LaB<sub>6</sub> contact on AlN (10-10) | r²SCAN | specific interface energy γ<sub>i</sub>: 2.38 J/m^2
Hf<sub>5</sub>Sn<sub>3</sub> contact on AlGaN<sub>2</sub> (000-1) | r²SCAN | specific interface energy γ<sub>i</sub>: 0.38 J/m^2
CaAg on BP(001) | r²SCAN | specific interface energy γ<sub>i</sub>: -0.15 J/m^2
NbIr contact on ZnO (10-10) | r²SCAN | specific interface energy γ<sub>i</sub>: 0.43 J/m^2
Ca contact on SiGe (110) | r²SCAN | specific interface energy γ<sub>i</sub>: -1.42 J/m^2
ZrSi<sub>2</sub> contact on Ga<sub>2</sub>AsSb (001) | r²SCAN | specific interface energy γ<sub>i</sub>: 0.00 J/m^2
Pt5Ga3 on ZnO(0001) | r²SCAN | specific interface energy γ<sub>i</sub>: 0.95 J/m^2
PdSi on GaN(000-1) | r²SCAN | specific interface energy γ<sub>i</sub>: 1.01 J/m^2
YIn<sub>3</sub> contact on AlN (0001) | r²SCAN | specific interface energy γ<sub>i</sub>: 1.64 J/m^2
RuGa contact on diamond (111) | r²SCAN | specific interface energy γ<sub>i</sub>: 3.00 J/m^2
NbNi3 on AlGaN2(10-10) | r²SCAN | specific interface energy γ<sub>i</sub>: 1.62 J/m^2
Ni<sub>3</sub>Ge contact on Si (111) | r²SCAN | specific interface energy γ<sub>i</sub>: -0.28 J/m^2
PdCoO<sub>2</sub> contact on CdSe (000-1) | r²SCAN | specific interface energy γ<sub>i</sub>: -1.13 J/m^2
RuB<sub>2</sub> contact on GaN (10-10) | r²SCAN | specific interface energy γ<sub>i</sub>: 1.66 J/m^2
HfGe contact on ZnO (000-1) | r²SCAN | specific interface energy γ<sub>i</sub>: -3.45 J/m^2
Rh2P on ZnO(000-1) | r²SCAN | specific interface energy γ<sub>i</sub>: 1.44 J/m^2